HSE06 on r²SCAN geometries run on In-Zn-O in the amorphous phase (In:Zn at. ratio 1:2), Zn atom (bonded to 4 O; 3.31 Å from the defect) at an O vacancy with one H 2.9 Å away (charge -1; as H on metal; the missing O was bonded to 4 Zn; the metals nearest to the vacant site are Zn at 1.5 Å, Zn at 1.6 Å, Zn at 1.8 Å, Zn at 2.3 Å and Zn at 3.2 Å) (remark: such values missed their lab check; a learned potential made the glass; it may ionize in a larger cell; metals trap two of the electrons, and in HSE06 such forms are almost never as stable as charge +1) finished: ⁶⁷Zn NMR quadrupolar coupling parameter C_Q = 23.3 MHz
LAK on r²SCAN geometries run on Ga-Zn-O in the amorphous phase (Ga:Zn at. ratio 1:5), Zn atom (bonded to 4 O; 3.18 Å from the defect) at interstitial H (charge -1; as H on metal; nearest metals Zn at 1.7 Å, Ga at 1.8 Å, Zn at 2.2 Å, Zn at 3.0 Å and Zn at 3.1 Å) (remark: such values missed their lab check; a learned potential made the glass; usually not the lowest form at this charge) finished: ⁶⁷Zn NMR quadrupolar coupling parameter C_Q = 19.0 MHz